| crystal | system | method | remark | carbon 1s ionisation energy referred to the adsorbate-free surface's vacuum level after calibration against a single measured line [eV] |
|---|---|---|---|---|
| amorphous InGaZnO4 with 6.9 OH per nm² | C atom (bonded to H and 2 C; one of 3 alike) of intact adsorbed MgCp2, coverage 0.86 per nm² | HSE06 ΔSCF on r2SCAN+rVV10 geometries | its lab check passed, but had no case like this; one small patch, and a learned potential made the glass; the surface is metastable, as it has a lower form; partly dissociated, with a bond stretched by over 18%; a bond of the surface opens | 288.74 |